{"compound": "Al2Ga4Se5S", "system": "sheet", "method": "SCAN", "remark": "doubtful: it includes the strain energy of another functional's geometry", "energy of mixing from Al6Se5S and Ga6Se5S as such sheets [meV/atom]": -14.38}